DFT results

## SrLa2S2F4 (space group I4/mmm)
DFT-PBEsol results
calculated E_gap: 1.67 eV

## RhCoCu2Al6 (space group P3m1), neutral Rh-on-Al antisite (next to 6 Al, 3 Co, 1 Cu and 1 Rh), 30-atom cell
DFT-PBEsol results
D(E) averaged from about 0.4 eV below to about 0.4 eV above EF: 0.452 states/eV per atom

## Rh14FeV (space group P4/mmm), Au_Rh defect (site 4 of 5), 1-in-28 replacement
DFT-PBEsol results
lattice parameter along the a axis: 5.349 angstrom
c-axis lattice parameter: 7.520 angstrom
avg. dopant–NN distance (12 neighbors): 2.697 angstrom
relative change in volume per atom: 0.830 %

## HgCd2S3 (space group P1), Bi_Cd defect (site 2 of 3), 1-in-12 replacement
DFT-HSE06 results
remark: doubtful: it includes the strain energy of another functional's geometry
substitution energy: 2.60 eV